DFT results

A neutral F interstitial in C₂FSc₄ (R3̄m, rhombohedral) (28 atoms/cell) was studied in DFT (PBEsol) (remark: doubtful: the cells may differ in a second way, such as a distortion that only some of them made, so their differences needn't come from the stated change), where its DOS near E_F (about ±0.4 eV) equals 0.445 states/eV per atom.

As on the S site (site 2 of 5) in NbS₅TeW₂ (Cm, monoclinic) (dopant: As, 10%) was studied in TASK, where its DOS near E_F (about ±0.4 eV) equals 0.404 states/eV per atom.

Ga on the Pt site in Cu₄LaPt (F4̄3m, cubic) (1 out of 4) was studied in rev-vdW-DF2, where its DOS near E_F (about ±0.4 eV) equals 0.426 states/eV per atom.

A neutral H interstitial defect in AlCu₂Ni₃ (P3̄, trigonal) (36 atoms/cell) was studied in r²SCAN+rVV10, where its DOS near E_F (about ±0.4 eV) equals 0.724 states/eV per atom.

Within N12, a neutral Al monovacancy (next to 6 Al, 6 Cu and 2 Ni) in Al₆Cu₅Ni (Cmmm, orthorhombic) (36 atoms/cell) is found to have a DOS near E_F (about ±0.4 eV) of 0.211 states/eV per atom.

Within r²SCAN+rVV10+SOC, Pb substituting for Ti (8-fold site) in Ti5Sn3 (P63/mcm) (1 in 20) is found to have a DOS near E_F (about ±0.4 eV) of 0.856 states/eV per atom.

InRuZr₆ (R3̄, rhombohedral) was studied in HSE06 hybrid DFT, where its DOS near E_F (about ±0.4 eV) equals 0.747 states/eV per atom.

A neutral Ni-on-Al antisite (next to 11 Al and 1 Ni) in NiAl8 (I4/mmm) (27-atom cell) was studied in v2-sregTM, where its DOS near E_F (about ±0.4 eV) equals 0.438 states/eV per atom.

Nb substituting for Ta in TaB (Cmcm) (25% Nb) was studied in DFT (PBEsol), where its DOS near E_F (about ±0.4 eV) equals 0.222 states/eV per atom.

Within HISS, Rh substituting for Au in Au3Cu (Pm-3m) (1 in 24) is found to have a DOS near E_F (about ±0.4 eV) of 0.201 states/eV per atom.

Ge substituting for Si (next to 9 Ir and 1 Ni) in Ir3NiSi2 (Pmc21) (1 in 8) was studied in r2SCAN meta-GGA, where its DOS near E_F (about ±0.4 eV) equals 0.554 states/eV per atom.

Se on the S site in 2H-niobium disulfide (P6₃/mmc, hexagonal) (1 out of 16) was studied in GFN1-xTB (tight binding) (remark: doubtful: it relaxed to a cell whose proportions differ from the given one's by over 8%), where its DOS near E_F (about ±0.4 eV) equals 1.009 states/eV per atom.